DFT results

Task: estimate the PET-MAD-S 1.6 (machine-learned potential) result for N substituting for C in ScCrC2 in P63/mmc (1 in 16).
Answer: substitution energy -0.62 eV

Task: estimate the DFT (PBE) result for a two-dimensional structure of Sc$_{2}$Sb$_{2}$SeS$_{3}$Te$_{2}$.
Answer: E$_{mix}$ (reference: ScSbSe$_{2}$Te and ScSbS$_{2}$Te sheets of the same type) -16.28 meV atom⁻¹

Task: estimate the PW91 result for a neutral vacant P site (Va$_\text{P}$) (next to 1 Al and 3 In) in CuPt-type In$_{0.5}$Al$_{0.5}$P (28-atom supercell, referenced to the pure elements) (remark: doubtful: it includes the strain energy of another functional's geometry).
Answer: formation energy E$_{f}$ 2.23 eV

Q: What does PBE0@PBE give for the trigonal Al$_{3}$PAs$_{2}$ (11-20) surface in P3m1, trigonal (film thickness 8.0 Å)?
A: The ionisation energy is 6.27 eV.

Task: estimate the BLYP result for YInSc5N7 in Cm (remark: doubtful: it includes the strain energy of another functional's geometry).
Answer: formation enthalpy -1.51 eV/atom

Q: What does r2SCAN meta-GGA give for CsKCl2 in C2/m?
A: The theoretical band gap is 5.63 eV.

Task: estimate the DFT-LDA result for the hexagonal dinickel germanide (10-10) surface in P6$_{3}$/mmc, hexagonal (film thickness 6.9 Å) (remark: doubtful: it includes the strain energy of another functional's geometry).
Answer: E$_{surf}$ 2.16 J m⁻²

Task: estimate the HSE06 hybrid DFT result for a Cu-for-Zn substitution (Cu$_\text{Zn}$) in orthorhombic ordered Cd$_{0.5}$Zn$_{0.5}$O in Pmn2$_{1}$, orthorhombic (1 in every 8 substituted).
Answer: theoretical largest eigenvalue gap in the neighborhood of the Fermi level 1.546 eV, theoretical ε(lowest unoccupied) − ε(highest occupied) 1.546 eV, net spin magnetisation per cell 1 Bohr magnetons and highest spin moment of any atom 0.759 Bohr magnetons

Task: estimate the rigid-ion Morse (force field) result for ilmenite-type MgSnO3 in R-3.
Answer: atomic volume 11.5 Å³/atom

Q: What does DFT (PBEsol) give for tetragonal WGeSi in P4/mmm, tetragonal?
A: The atomic volume is 14.1 Å³/atom.

Task: estimate the HSE06@PBE result for a sheet of H2CdO2 in P-3m1 (2 layers).
Answer: theoretical minimum direct band gap 3.664 eV

Q: What does DFT (PBEsol) give for a (100) slab of dimanganese arsenide (around 7 angstroms thick, outermost manganese swapped out for copper)?
A: The vacuum work function is 4.42 eV.

Task: estimate the vdW-DF result for CsCrCl3 in C2/m (remark: not the ground state; doubtful: it includes the strain energy of another functional's geometry).
Answer: formation enthalpy -1.75 eV/atom

Task: estimate the rev-vdW-DF2 result for rhombohedral NiO$_{8}$Cl$_{2}$ in R-3, rhombohedral.
Answer: cell length a 4.738 Å, c lattice constant 21.39 Å, mass per unit volume 3.085 g/cm3, average nearest-neighbor distance 1.512 Å and mean interlayer distance 7.131 Å

Task: estimate the DFT (PBEsol) result for a two-dimensional structure of trigonal HfSeTe in P3m1, trigonal (2 ML) (remark: doubtful).
Answer: vacuum work function 4.88 eV

Q: What does DFT (PBE) give for the cubic MoGe (0 0 1) surface in P2$_{1}$3, cubic (film thickness 7.4 Å)?
A: The near-Fermi-level density of states (DOS, window half-width ≈ 0.2 eV) is 0.678 states/eV per atom.

Task: estimate the HSEsol result for the (11-20) surface of 2H-SiC in P63mc (10.8 Å film, hydrogen-capped).
Answer: theoretical minimum direct band gap 3.645 eV
As measured, bulk SiC (3C, F-43m) has a smallest direct gap of 5.8 eV (X5v-X1c critical point transition, assigned with band calculation, reflectivity).

Q: What does DFT (PBEsol) give for the trigonal GaAl$_{2}$As$_{3}$ (11-20) surface in P3m1, trigonal (film thickness 6.0 Å)?
A: The electron affinity is 5.06 eV.

Task: estimate the DFT (PBEsol) result for the (11-20) surface of In3Ga2P4As in R3m (8.2 Å film).
Answer: ionisation energy 5.12 eV

Task: estimate the DFT (PBE) result for cubic Sn$_{4}$GeC$_{3}$ in P-43m, cubic.
Answer: formation enthalpy 0.78 eV/atom

Q: What does MACE-MPA-0 (machine-learned potential) give for a S-for-N substitution (S$_\text{N}$) (next to 2 Al and 2 Ga) in monoclinic GaAl$_{2}$N$_{3}$ in P2, monoclinic (1 in every 12 substituted)?
A: The substitution energy is 1.80 eV.

Q: What does DFT (PBE) give for a Mo-for-Hf substitution (Mo$_\text{Hf}$) in D023 hafnium trialuminide (1 in every 10 substituted)?
A: The near-Fermi-level density of states (DOS, window half-width ≈ 0.4 eV) is 0.313 states/eV per atom.

Task: estimate the mBJ result for Cu2S in P43212.
Answer: theoretical largest eigenvalue gap in the neighborhood of the Fermi level 1.199 eV and theoretical ε(lowest unoccupied) − ε(highest occupied) 1.199 eV
In experiments on Cu2S (P21/c), the band gap is 1.2 eV (p-type).

Q: What does r2SCAN+D3(BJ) give for triclinic Bi$_{3}$SbTe$_{6}$ in P1, triclinic?
A: The cell length a is 4.363 Å, the unit-cell edge length b is 7.564 Å and the c lattice constant is 10.75 Å.